Computed values

## underdense amorphous InGaZnO4 of density 5.53 g/cm³, O atom (bonded to 1 In, 1 Ga and 1 Zn; 2.74 Å from the defect) at an O vacancy (charge 0; the missing O was bonded to 1 In, 1 Ga and 2 Zn; nearest metals Ga at 1.6 Å, Zn at 1.8 Å, In at 2.2 Å, Zn at 2.6 Å and Ga at 3.5 Å)
r²SCAN results
remark: not checked against measurements; a learned potential made the glass; with the core hole its sign may differ
O 1s XPS binding energy shift (initial-state approximation) referenced to the mean of all O sites in the defect-free film: -0.36 eV
O 1s binding energy shift in the initial-state approximation, relative to the same atom without the defect: 0.01 eV

## Ga-Zn-O in the amorphous phase (Ga:Zn at. ratio 1:5), O atom (bonded to 1 Ga and 2 Zn; 3.28 Å from the defect) at an O vacancy holding one H (charge +1; as H on metal; the missing O was bonded to 4 Zn; nearest metals Zn at 1.8 Å, Zn at 1.9 Å, Zn at 1.9 Å, Zn at 2.7 Å and Ga at 3.8 Å)
r²SCAN results
remark: not checked against measurements; a learned potential made the glass; without the cell's charged background, about 0.2 eV higher per unit of positive charge; with the core hole its sign may differ
O 1s XPS binding energy shift (initial-state approximation) referenced to the mean of all O sites in the defect-free film: 0.03 eV
O 1s binding energy shift in the initial-state approximation, relative to the same atom without the defect: 0.21 eV

## amorphous In-Ga-Zn oxide (In:Ga:Zn = 5:1:6), O atom (bonded to 4 In; 3.28 Å from the defect) at an O vacancy (charge 0; the missing O was bonded to 4 In; nearest metals In at 1.5 Å, In at 2.1 Å, In at 2.2 Å, In at 2.6 Å and Zn at 3.7 Å)
r²SCAN results
remark: not checked against measurements; a learned potential made the glass; with the core hole its sign may differ
O 1s XPS binding energy shift (initial-state approximation) referenced to the mean of all O sites in the defect-free film: -0.05 eV
O 1s binding energy shift in the initial-state approximation, relative to the same atom without the defect: -0.12 eV

## amorphous multicomponent oxide with In, Ga and Zn cations in a mole ratio of 10:1:1, O atom (neighbours Zn at 1.91 Å (which has 4 O), In at 2.04 Å (5 O), In at 2.10 Å (5 O); 3.45 Å from the defect) at an O vacancy holding one H (charge -1; as H on metal; the missing O was bonded to 2 In and 1 Ga; nearest metals Ga at 2.0 Å, In at 2.7 Å, In at 3.0 Å, In at 3.1 Å and In at 3.4 Å)
r²SCAN results
remark: not checked against measurements; a learned potential made the glass; it may ionize in a larger cell; metals trap two of the electrons, and in HSE06 such forms are almost never as stable as charge +1; includes a lasting rearrangement of the glass; without the cell's charged background, about 0.2 eV higher per unit of positive charge; with the core hole its sign may differ
O 1s XPS binding energy shift (initial-state approximation) referenced to the mean of all O sites in the defect-free film: -0.48 eV
O 1s binding energy shift in the initial-state approximation, relative to the same atom without the defect: -0.84 eV

## amorphous multicomponent oxide with In, Ga and Zn cations in a mole ratio of 3:1:2, O atom (bonded to 2 In and 1 Ga; 3.11 Å from the defect) at interstitial H (charge -1; as a hydroxyl; nearest metals In at 2.3 Å, In at 2.4 Å, In at 2.4 Å, In at 2.8 Å and In at 2.9 Å)
r²SCAN results
remark: not checked against measurements; a learned potential made the glass; it may ionize in a larger cell; metals trap two of the electrons, and in HSE06 such forms are almost never as stable as charge +1; without the cell's charged background, about 0.2 eV higher per unit of positive charge; with the core hole its sign may differ
O 1s XPS binding energy shift (initial-state approximation) referenced to the mean of all O sites in the defect-free film: -0.66 eV
O 1s binding energy shift in the initial-state approximation, relative to the same atom without the defect: -0.05 eV

## amorphous In-Ga-Zn oxide (In:Ga:Zn = 4:1:1), O atom (bonded to 3 In; 2.56 Å from the defect) at interstitial H (charge -1; as a hydroxyl; nearest metals In at 2.4 Å, In at 2.5 Å, In at 2.8 Å, In at 2.9 Å and In at 2.9 Å)
r²SCAN results
remark: not checked against measurements; a learned potential made the glass; it may ionize in a larger cell; metals trap two of the electrons, and in HSE06 such forms are almost never as stable as charge +1; includes a lasting rearrangement of the glass; without the cell's charged background, about 0.2 eV higher per unit of positive charge; with the core hole its sign may differ
O 1s XPS binding energy shift (initial-state approximation) referenced to the mean of all O sites in the defect-free film: 0.02 eV
O 1s binding energy shift in the initial-state approximation, relative to the same atom without the defect: -0.04 eV

## amorphous multicomponent oxide with In, Ga and Zn cations in a mole ratio of 2:2:1, O atom (bonded to 2 In and 2 Ga; 2.41 Å from the defect) at interstitial H (charge -1; as H on metal; nearest metals In at 2.0 Å, Ga at 2.1 Å, In at 2.2 Å, Ga at 2.6 Å and Ga at 3.0 Å)
r²SCAN results
remark: not checked against measurements; a learned potential made the glass; usually not the lowest form at this charge; without the cell's charged background, about 0.2 eV higher per unit of positive charge; with the core hole its sign may differ
O 1s XPS binding energy shift (initial-state approximation) referenced to the mean of all O sites in the defect-free film: -0.09 eV
O 1s binding energy shift in the initial-state approximation, relative to the same atom without the defect: -0.22 eV

## amorphous In-Ga oxide (In:Ga = 1:5), O atom (bonded to 2 In and 2 Ga; 2.94 Å from the defect) at an O vacancy holding one H (charge -1; as H on metal; the missing O was bonded to 3 Ga; nearest metals Ga at 1.9 Å, Ga at 2.0 Å, Ga at 2.6 Å, Ga at 3.2 Å and Ga at 3.4 Å)
r²SCAN results
remark: not checked against measurements; a learned potential made the glass; metals trap two of the electrons, and in HSE06 such forms are almost never as stable as charge +1; without the cell's charged background, about 0.2 eV higher per unit of positive charge; with the core hole its sign may differ
O 1s XPS binding energy shift (initial-state approximation) referenced to the mean of all O sites in the defect-free film: 0.10 eV
O 1s binding energy shift in the initial-state approximation, relative to the same atom without the defect: 0.01 eV

## amorphous Ga2O3, O atom (neighbours Ga at 1.85 Å (which has 5 O), Ga at 1.87 Å (4 O), Ga at 1.92 Å (5 O)), defect-free, quenched sample 3
r²SCAN results
remark: not checked against measurements; a learned potential made the glass
O 1s XPS binding energy shift (initial-state approximation) referenced to the mean of all O sites in the defect-free film: -0.17 eV

## Ga-Zn-O in the amorphous phase (Ga:Zn at. ratio 1:1), O atom (bonded to 1 Ga and 3 Zn; 2.88 Å from the defect) at an O vacancy (charge +2; the missing O was bonded to 1 Ga and 3 Zn; nearest metals Ga at 2.5 Å, Zn at 2.6 Å, Zn at 2.7 Å, Zn at 2.8 Å and Ga at 3.6 Å)
r²SCAN results
remark: not checked against measurements; a learned potential made the glass; includes a lasting rearrangement of the glass; without the cell's charged background, about 0.2 eV higher per unit of positive charge; with the core hole its sign may differ
O 1s XPS binding energy shift (initial-state approximation) referenced to the mean of all O sites in the defect-free film: 0.58 eV
O 1s binding energy shift in the initial-state approximation, relative to the same atom without the defect: 0.47 eV

## amorphous multicomponent oxide with In, Ga and Zn cations in a mole ratio of 1:1:4, O atom (bonded to 1 Ga and 3 Zn; 2.93 Å from the defect) at an O vacancy holding one H (charge +1; as H on metal; the missing O was bonded to 1 In and 3 Zn; nearest metals Zn at 1.9 Å, Zn at 1.9 Å, Zn at 1.9 Å, In at 2.4 Å and Zn at 3.4 Å)
r²SCAN results
remark: not checked against measurements; a learned potential made the glass; without the cell's charged background, about 0.2 eV higher per unit of positive charge; with the core hole its sign may differ
O 1s XPS binding energy shift (initial-state approximation) referenced to the mean of all O sites in the defect-free film: -0.10 eV
O 1s binding energy shift in the initial-state approximation, relative to the same atom without the defect: 0.29 eV

## amorphous multicomponent oxide with In, Ga and Zn cations in a mole ratio of 1:4:1, O atom (bonded to 2 In and 1 Ga; 4.00 Å from the defect) at an O vacancy (charge +2; the missing O was bonded to 1 In and 2 Ga; nearest metals In at 2.2 Å, Ga at 2.7 Å, Ga at 2.8 Å, In at 3.3 Å and Ga at 3.5 Å)
r²SCAN results
remark: not checked against measurements; a learned potential made the glass; without the cell's charged background, about 0.2 eV higher per unit of positive charge; with the core hole its sign may differ
O 1s XPS binding energy shift (initial-state approximation) referenced to the mean of all O sites in the defect-free film: -1.02 eV
O 1s binding energy shift in the initial-state approximation, relative to the same atom without the defect: -0.08 eV